## Sn2SiSe4 in Cm
HSE06 results
mean distance from Se to its nearest neighbour: 2.280 Å